First-principles data

[DFT-r2SCAN] orthorhombic Sr2Mn2O5 (#55), (010) face (remark: with the H2O split): adsorption energy E_ads of H2O on a surface metal or metalloid cation = -1.54 eV, E_ads(H2O) − E_ads(NH3) on a metal or metalloid ion = -0.75 eV
[DFT-r2SCAN] monoclinic ordered Sr0.25Ca0.75O (#12), (31-1) face (remark: with the H2O split): adsorption energy E_ads of H2O on a surface metal or metalloid cation = -1.28 eV, E_ads(H2O) − E_ads(NH3) on a metal or metalloid ion = -0.75 eV
[r2SCAN+U] Mn3WO6 (R-3), (01-12) surface, on: cation (remark: with the H2O split): adsorption energy E_ads of H2O on a surface metal or metalloid cation = -1.75 eV, E_ads(CO) − E_ads(H2O) on a metal or metalloid ion = 1.19 eV
[DFT-r2SCAN] monoclinic Hf3SnO8 (#3), (111) face (remark: with the H2O split): adsorption energy E_ads of H2O on a surface metal or metalloid cation = -2.14 eV, E_ads(H2O) − E_ads(NH3) on a metal or metalloid ion = -0.16 eV
[r2SCAN+U] pseudobrookite-type trititanium pentaoxide, (023) face: adsorption energy E_ads of H2O on a surface metal or metalloid cation = -0.95 eV, adsorption energy E_ads of NH3 on a surface metal or metalloid cation = -1.12 eV, E_ads(H2O) − E_ads(NH3) on a metal or metalloid ion = 0.17 eV
[DFT-r2SCAN] BaLaGaO4 (P212121), (103) surface (remark: with the H2O split): adsorption energy E_ads of H2O on a surface metal or metalloid cation = -2.57 eV
[DFT-r2SCAN] PbTi2O6 (C2/m), (10-1) surface (remark: with the H2O split): adsorption energy E_ads of H2O on a surface metal or metalloid cation = -1.31 eV, E_ads(H2O) − E_ads(NH3) on a metal or metalloid ion = 0.00 eV
[DFT-r2SCAN] ScGa(BO3)2 (R-3), (10-14) surface: adsorption energy E_ads of H2O on a surface metal or metalloid cation = -1.35 eV, adsorption energy E_ads of NH3 on a surface metal or metalloid cation = -1.36 eV, E_ads(H2O) − E_ads(NH3) on a metal or metalloid ion = 0.00 eV
[r2SCAN+U] monoclinic Li4Ni3Fe3Sn2O16 (#8), (010) face (remark: with the H2O split): adsorption energy E_ads of H2O on a surface metal or metalloid cation = -2.79 eV
[r2SCAN+U] orthorhombic Ca3V2O7 (#36), (010) face (remark: with the H2O split): adsorption energy E_ads of H2O on a surface metal or metalloid cation = -1.59 eV, E_ads(CO) − E_ads(H2O) on a metal or metalloid ion = 1.30 eV
[r2SCAN+U] tetragonal Mg3NiO4 (#139), (100) face, on: cation: adsorption energy E_ads of H2O on a surface metal or metalloid cation = -0.62 eV, adsorption energy E_ads of NH3 on a surface metal or metalloid cation = -0.64 eV, E_ads(H2O) − E_ads(NH3) on a metal or metalloid ion = 0.02 eV
[DFT-r2SCAN] LBGO stillwellite (#144), (10-10) face (remark: with the H2O split): adsorption energy E_ads of H2O on a surface metal or metalloid cation = -1.59 eV, E_ads(H2O) − E_ads(NH3) on a metal or metalloid ion = -0.53 eV